First-principles data

r2SCAN+rVV10 gives the thallium gold plutonium telluride TlAuPuTe3 in Cmcm, No. 63 a field gradient Vzz (Tl) of -3.10 ×10²¹ V/m² and a field gradient's asymmetry (Tl) of 0.30.
r2SCAN+rVV10 gives CuC5NH5Cl3 in P-1 a field gradient Vzz (N) of 1.61 ×10²¹ V/m², a field gradient's asymmetry (N) of 0.38, a quadrupole coupling size (N) of 0.795 MHz, a highest NQR line (N) of 0.672 MHz, a field gradient Vzz (Cu) of -11.7 ×10²¹ V/m² and a field gradient's asymmetry (Cu) of 0.03.
DFT-r2SCAN predicts that the strontium tin oxide Sr3Sn2O7 in I4/mmm, No. 139 has a field gradient Vzz (Sn) of -3.69 ×10²¹ V/m² and a field gradient's asymmetry (Sn) of 0.00.
DFT-r2SCAN predicts that Sc2ZrTiO in P4/mmm has a field gradient Vzz (O) of 1.88 ×10²¹ V/m², a field gradient's asymmetry (O) of 0.00, a quadrupole coupling size (O) of 1.16 MHz and a highest NQR line (O) of 0.349 MHz.
DFT-r2SCAN gives intermetallic Nb12Zn3Sn in Pmmm, No. 47 a field gradient Vzz (Sn) of 1.51 ×10²¹ V/m² and a field gradient's asymmetry (Sn) of 0.74.
r2SCAN+rVV10 gives the potassium nickel vanadium selenide K2NiVSe4 in Fddd, No. 70 a field gradient Vzz (Se) of 9.18 ×10²¹ V/m² and a field gradient's asymmetry (Se) of 0.52.
DFT-r2SCAN gives intermetallic Zr2Ir9Zn in P4/mmm, No. 123 a field gradient Vzz (Zr) of -0.80 ×10²¹ V/m², a field gradient's asymmetry (Zr) of 0.00, a quadrupole coupling size (Zr) of 3.42 MHz, a highest NQR line (Zr) of 1.03 MHz, a field gradient Vzz (Zn) of 0.88 ×10²¹ V/m² and a field gradient's asymmetry (Zn) of 0.00.
r2SCAN+U gives the sodium uranium niobium oxide Na2UNbO6 in P4mm, No. 99 a field gradient Vzz (Na) of -0.34 ×10²¹ V/m², a field gradient's asymmetry (Na) of 0.96, a quadrupole coupling size (Na) of 0.864 MHz, a highest NQR line (Na) of 0.494 MHz, a field gradient Vzz (Nb) of 8.91 ×10²¹ V/m² and a field gradient's asymmetry (Nb) of 0.00.
DFT-r2SCAN gives the tantalum chromium silicide Ta2Cr3Si in R-3m, No. 166 a field gradient Vzz (Ta) of -8.54 ×10²¹ V/m², a field gradient's asymmetry (Ta) of 0.00, a quadrupole coupling size (Ta) of 654 MHz, a highest NQR line (Ta) of 140 MHz, a field gradient Vzz (Cr) of 5.31 ×10²¹ V/m² and a field gradient's asymmetry (Cr) of 0.86.
DFT-r2SCAN gives the strontium manganese tantalum nitride SrMnTa2N4 in Cmcm, No. 63 a field gradient Vzz (Sr) of -5.64 ×10²¹ V/m², a field gradient's asymmetry (Sr) of 0.64, a quadrupole coupling size (Sr) of 41.6 MHz, a highest NQR line (Sr) of 6.70 MHz, a field gradient Vzz (Mn) of -2.98 ×10²¹ V/m² and a field gradient's asymmetry (Mn) of 0.51.
DFT-r2SCAN gives SrBi2PtO6 in R3 a field gradient Vzz (Sr) of 5.38 ×10²¹ V/m², a field gradient's asymmetry (Sr) of 0.00, a quadrupole coupling size (Sr) of 39.7 MHz and a highest NQR line (Sr) of 6.61 MHz.
DFT-r2SCAN gives the barium palladium germanide BaPd5Ge2 in Immm, No. 71 a field gradient Vzz (Ba) of -3.23 ×10²¹ V/m², a field gradient's asymmetry (Ba) of 0.42, a quadrupole coupling size (Ba) of 18.4 MHz, a highest NQR line (Ba) of 9.49 MHz, a field gradient Vzz (Ge) of 7.81 ×10²¹ V/m² and a field gradient's asymmetry (Ge) of 0.43.
DFT-r2SCAN predicts that the cerium palladium silicide Ce2PdSi3 in P6/mmm, No. 191 has a field gradient Vzz (Pd) of 12.2 ×10²¹ V/m², a field gradient's asymmetry (Pd) of 0.00, a quadrupole coupling size (Pd) of 194 MHz, a highest NQR line (Pd) of 58.3 MHz, a field gradient Vzz (Si) of 2.01 ×10²¹ V/m² and a field gradient's asymmetry (Si) of 0.07.
r2SCAN+U predicts that the cesium plutonium fluoride CsPuF4 in Pnma, No. 62 has a field gradient Vzz (Cs) of 8.21 ×10²¹ V/m², a field gradient's asymmetry (Cs) of 0.75, a quadrupole coupling size (Cs) of 0.681 MHz and a highest NQR line (Cs) of 0.137 MHz.
DFT-r2SCAN predicts that orthorhombic PtSi in Pnma has a field gradient Vzz (Si) of -2.99 ×10²¹ V/m² and a field gradient's asymmetry (Si) of 0.89.
r2SCAN+rVV10 gives the rubidium lithium plutonium selenide Rb2Li2PuSe4 in C2/m, No. 12 a field gradient Vzz (Rb) of -2.24 ×10²¹ V/m², a field gradient's asymmetry (Rb) of 0.08, a quadrupole coupling size (Rb) of 7.24 MHz, a highest NQR line (Rb) of 3.62 MHz, a field gradient Vzz (Li) of -0.051 ×10²¹ V/m² and a field gradient's asymmetry (Li) of 0.27.